DFT results

[DFT-r2SCAN] Os (osmium) [P6₃/mmc, No. 194], vacancy-assisted La migration, on Os's site, paired with a vacancy of Os: Bader charge on La at the saddle point = 1.07 e, μ(La) at the transition state = 0 μ_B, relaxation volume at the saddle point = 10.0 Å^3, d_min(La-Os) at the TS = 2.66 Å
[HSE06 on r2SCAN geometries] amorphous In-Ga oxide (In:Ga = 1:5), O atom (bonded to 1 In and 2 Ga; 2.68 Å from the defect) at an O vacancy holding one H (charge -1; as H on metal; the missing O was bonded to 1 In and 2 Ga; nearest metals Ga at 1.8 Å, In at 2.1 Å, Ga at 2.1 Å, Ga at 3.4 Å and Ga at 3.6 Å) (remark: such values missed their lab check; a learned potential made the glass; metals trap two of the electrons, and in HSE06 such forms are almost never as stable as charge +1): oxygen-17 quadrupolar coupling C_Q = 5.16 MHz
[DD-PBE0 on HSE06 geometries] m-zirconium(IV) oxide, complex of an Al atom occupying a Zr lattice site and a N atom occupying an O lattice site, charge -1, spin 1/2, on the O site with 3 Zr at a mean 2.09 Å, about C1 symmetry, nucleus: N with 1 Al at 2.00 Å and 2 Zr at 2.20 to 2.22 Å, part of the defect and with the most spin (remark: this charge is never the stable one): isotropic hyperfine parameter A_iso of ¹⁴N = 18.8 MHz, dipolar hyperfine coupling T of ¹⁴N (A∥ = A_iso + 2T) = 37.2 MHz, e²Qq/h (¹⁴N) = 6.10 MHz, site spin magnetisation (Voronoi-cell integration) = 0.877 electrons
[DD-PBE0 on HSE06 geometries] rutile germanium(IV) oxide, As atom occupying a Ge lattice site, charge 0, spin 1/2, about D2h symmetry, nucleus: O with 3 Ge at 1.87 to 1.91 Å, 4.42 Å from the atom with the most spin, mean of 8 alike (remark: this charge is never the stable one): isotropic part of the ¹⁷O hyperfine tensor = -7.50 MHz, uniaxial hyperfine constant b of the oxygen-17 nucleus (A∥ = a + 2b) = -0.85 MHz, C_Q(¹⁷O) = 8.02 MHz, site spin magnetisation (Voronoi-cell integration) = 0.005 electrons
[DFT-r2SCAN] H interstitial in amorphous Ga-Sn-Zn-O (Ga:Sn:Zn = 1:2:4), charge -1, with H bonded to Ga at 1.60 Å, Zn at 1.77 Å, and 2.46 Å from the nearest O (remark: a learned potential made the glass; this method's wavenumbers just missed their lab check): ω_max of H (harmonic) = 1817 cm-1, net charge on H by Bader partitioning = -0.42 e
[r2SCAN ΔSCF on HSE06 geometries] Hf₀.₅Zr₀.₅O₂/SiO₂/Si(001), Si atom (bonded to 3 O at 1.62 to 1.63 Å and 1 Si at 2.35 Å; 2.1 Å from the defect's centre; 0.8 Å into the amorphous SiO2 from the SiO2/Hf0.5Zr0.5O2 interface nearest the channel's lower face) at an O vacancy (charge 0; 0.8 Å into the amorphous SiO2 from the SiO2/Hf0.5Zr0.5O2 interface nearest the channel's lower face) in a stack (remark: atoms' shifts narrowly missed their lab check; one small model of the interface; atoms move off their sites; the frozen core made Si's shifts 12% too large in test molecules; includes this model's interface dipole): Si 2p core-level binding-energy shift ΔE_B from the average peak position inside the pristine silicon = 2.54 eV
[r2SCAN-D4/SMD//B3LYP-D4 with 12 explicit outer waters] reaction [MoO₂(C₂H₂O₄)(C₂O₄)(OH)]⁻ + C₂H₂O₄ ⇌ [MoO₂(C₂HO₄)(C₂H₂O₄)(C₂O₄)]⁻ + H₂O in aqueous solution, ligand, in any protonation state: oxalate (remark: not checked against measurements, and ωB97M-V/SMD's mean absolute error on binding constants is 2.5 log units): log10(K_eq) at T = 25 °C = -3.4
[LAK on r2SCAN geometries] non-crystalline In–Ga–Zn oxide with [In]:[Ga]:[Zn] = 3:1:1, O atom (bonded to 2 In and 1 Zn; 3.83 Å from the defect) at interstitial H (charge -1; as a hydroxyl; nearest metals Zn at 2.4 Å, In at 2.6 Å, Ga at 2.6 Å, In at 2.7 Å and In at 2.9 Å) (remark: such values missed their lab check; a learned potential made the glass; metals trap two of the electrons, and in HSE06 such forms are almost never as stable as charge +1; includes a lasting rearrangement of the glass): oxygen-17 quadrupolar coupling C_Q = 3.61 MHz
[DFT-HSE06] Si₂N₂O (disilicon dinitride oxide) [Cmc2₁, No. 36], complex of an Al atom occupying a Si lattice site and an O-on-N antisite, charge +1, spin 1/2, about C1 symmetry, nucleus: O with 2 Si at 1.73 Å and 1 Al at 1.85 Å, part of the defect, 2.89 Å from the atom with the most spin: ¹⁷O HFC principal value A_ii (lowest in magnitude) = 0.79 MHz, ¹⁷O HFC principal value A_ii (second largest in magnitude) = 1.37 MHz, oxygen-17 hyperfine interaction tensor eigenvalue farthest from zero = 1.50 MHz, A_iso^core(¹⁷O) = -0.12 MHz
[optB86b-vdW on r2SCAN geometries] TaSi₂ (tantalum disilicide) [P6₂22, No. 180], vacancy-assisted Rh migration, on Si's site, paired with a vacancy of Si (remark: not checked against measurements): vacancy–solute binding energy, positive for attraction = 0.23 eV
[r2SCAN+rVV10] ferroelectric o-phase (Pca21) Hf₀.₅Zr₀.₅O₂ (001) layer between two grounded Ti-terminated TiN (111) contacts, 8 cation planes thick, ordered alloy, rock-salt TiN strained to fit the film, abrupt single-domain model, polarization counted from cubic fluorite, with 1/2 O added and 1/2 H added for each outermost cation at its top interface, polarized toward the top interface, at the interface that the polarization points away from (remark: not checked against measurements): density of atomic contacts across the interface between film-side Hf and electrode-side Ti = 13.9 per nm², shortest distance from a film hafnium atom to an electrode titanium atom = 2.94 Å, average length of interfacial contacts between Hf atoms of the film and Ti atoms of the electrode = 3.47 Å
[DD-PBE0 on HSE06 geometries] HfO2 [Pca21], C on O's site next to Si on Hf's site, charge +1, spin 1/2, on the O site with 4 Hf at a mean 2.18 Å, about C1 symmetry, nucleus: Hf with 6 O at 1.99 to 2.28 Å and 1 C at 2.35 Å, 2.35 Å from the atom with the most spin (remark: the electron may be partly the host's own; the isotropic part lacks core polarization): ¹⁷⁷Hf isotropic hyperfine parameter a_iso = -9.55 MHz, ¹⁷⁷Hf anisotropic hyperfine parameter b (A∥ = a + 2b) = -0.74 MHz